1. Sn2RbAs2 [R-3m, no. 166]: r2SCAN+rVV10 atomic volume 29 Å³ per atom
2. Mo13C10 [Imm2, no. 44]: PBEsol heat of formation -0.1 eV per atom
3. ScMgTe2 [R-3m, no. 166]: r2SCAN magnetic moment per atom 0.0 μB/atom
4. PtIr3Lu3Ca3Ge2Si4 [Cm, no. 8]: r2SCAN G 62 GPa, Young's modulus (Y) 155 GPa
5. GaAlS3 [P321]: r2SCAN+rVV10 magnetic moment per atom 0.0 μB/atom
6. CuV2O6 (copper(II) metavanadate) [P-1, no. 2], (110) surface: r2SCAN+U IP 7.4 eV
7. In2PdI8(100) surface [C2/m, no. 12]: r2SCAN+rVV10 surface energy σ 0.2 J m-2
8. CuLa3O6 [P2/m, no. 10]: r2SCAN+U bulk modulus B_0 128 GPa
9. NiAs-type baria: r2SCAN computed energy band gap 2.7 eV [lab value: BaO (phase not stated): band gap 3.8 eV (123 to 303 K)]
10. wurtzite ZnSe [P63mc]: r2SCAN+rVV10 magnetic moment per atom 0.0 μB/atom
11. Zr2MnFeSi2 [Pmc21]: r2SCAN (remark: the magnetic order is undecided) site magnetic moment (max.) 3.02 μ_B, spontaneous magnetization 0.00 T, magnitude of the spin polarisation of the Fermi-level density of states 0.00 %, E(lowest non-FM order) − E(FM) -2 meV per magnetic atom
12. KBa3Sr2Mn6O18 [P63/mcm]: r2SCAN G 76 GPa, Young's modulus (Y) 190 GPa